Simulation summary

the reaction HCl* → Cl* + H* on Rh(111) precovered with 7.9 CO per nm² (1.01 nm² cell) was studied in optB88-vdW//rev-vdW-DF2 (remark: the same calculation in rev-vdW-DF2 missed its lab check on clean surfaces' barriers; the clean surface's value is doubtful), where its change in transition-state energy from the clean surface, with both energies relative to the gas equals 0.21 eV. Within optB88-vdW//rev-vdW-DF2, N₂H₄* → 2 NH₂* on Cp-precovered Mo(110) (1.7 Cp/nm²) (1.75 nm² cell) (remark: the same calculation in rev-vdW-DF2 missed its lab check on clean surfaces' barriers; the clean surface's cell may differ in width) is found to have a change in transition-state energy from the clean surface, with both energies relative to the gas of 0.25 eV. the reaction Ni(acac)2* → Ni(acac)* + acac* on Al/Ni-terminated NiAl(110) precovered with 1.8 acac per nm² (1.64 nm² cell, acac: acetylacetonate) was studied in rev-vdW-DF2 (remark: this method missed its lab check on clean surfaces' barriers; DFT didn't follow the whole path; the clean surface's value is doubtful; it binds differently on the clean surface), where its change in transition-state energy from the clean surface, with both energies relative to the gas equals 0.36 eV. Within optB88-vdW//rev-vdW-DF2, the reaction Ir(EtCp)(cod)* → Ir(EtCp)* + cod* on Ir(111) precovered with 5.0 O per nm² (1.61 nm² cell, cod: 1,5-cyclooctadiene) (remark: the same calculation in rev-vdW-DF2 missed its lab check on clean surfaces' barriers; the barrier may be too high, as the path starts above the reactants' lowest state; DFT didn't follow the whole path; the clean surface's value is doubtful) is found to have a change in transition-state energy from the clean surface, with both energies relative to the gas of -0.18 eV. CH₃OH(ad) → CH₂OH(ad) + H(ad) on EtCp/Ru(0001) (EtCp precoverage 1.3 × 10¹⁴ cm⁻²) (1.59 nm² cell) was studied in rev-vdW-DF2 (remark: this method missed its lab check on clean surfaces' barriers; the clean surface's cell may differ in width), where its change in transition-state energy from the clean surface, with both energies relative to the gas equals 0.19 eV. the reaction TiCpCl* → TiCl* + (Cp)* on Si-terminated C54-TiSi2(111) precovered with 8.8 Si per nm² (1.36 nm² cell) was studied in optB88-vdW//rev-vdW-DF2 (remark: the same calculation in rev-vdW-DF2 missed its lab check on clean surfaces' barriers; the saddle is mainly another motion than the bond's breaking; the clean surface's value is doubtful), where its change in transition-state energy from the clean surface, with both energies relative to the gas equals -0.12 eV. the reaction SiH2Cl2* → SiH2Cl* + Cl* on Ni/Si-terminated NiSi(111) precovered with 2.6 Si per nm² (1.16 nm² cell) was studied in rev-vdW-DF2 (remark: this method missed its lab check on clean surfaces' barriers; the clean surface's value is doubtful), where its change in transition-state energy from the clean surface, with both energies relative to the gas equals 0.61 eV. Within r2SCAN+rVV10//rev-vdW-DF2, the reaction Mo(N(CH3)2)4* → Mo(N(CH3)2)3* + N(CH3)2* on Si-terminated tetragonal MoSi2(112) precovered with 3.6 N(CH3)2 per nm² (1.65 nm² cell) (remark: the same calculation in rev-vdW-DF2 missed its lab check on clean surfaces' barriers; the clean surface's value is doubtful; DFT didn't follow the whole path; it binds differently on the clean surface) is found to have a change in transition-state energy from the clean surface, with both energies relative to the gas of 2.44 eV. the reaction NH* + O* → OH* + N* on Si-terminated CoSi2(111) precovered with 5.4 SiCl per nm² (1.12 nm² cell) was studied in RPBE//rev-vdW-DF2 (remark: only an estimate, as no saddle converged; the top lies below the separated reactants or products), where its change in transition-state energy from the clean surface, with both energies relative to the gas equals 0.06 eV. Within optB88-vdW//rev-vdW-DF2, the reaction CuCl* + Al* → AlCl* + Cu* on Al-terminated θ-CuAl2(001) precovered with 15.7 Al per nm² (1.46 nm² cell) (remark: the same calculation in rev-vdW-DF2 missed its lab check on clean surfaces' barriers; the surface itself rearranges; the clean surface's value is doubtful; the barrier may be too low, as DFT didn't follow the whole path; only an estimate, as no saddle converged) is found to have a change in transition-state energy from the clean surface, with both energies relative to the gas of -0.23 eV. the dissociation of adsorbed SiHCl₃ into adsorbed SiCl₃ and H on Co/Si-terminated CoSi(100) with 7.7 preadsorbed O atoms per nm² (1.17 nm² cell) was studied in optB88-vdW//rev-vdW-DF2 (remark: the same calculation in rev-vdW-DF2 missed its lab check on clean surfaces' barriers; the layer has a lower arrangement that the search missed; the surface itself rearranges; counts from the reactant's rearranged layer; the barrier may be too low, as DFT didn't follow the whole path; it binds differently on the clean surface; the clean surface's value is doubtful), where its change in transition-state energy from the clean surface, with both energies relative to the gas equals 0.47 eV.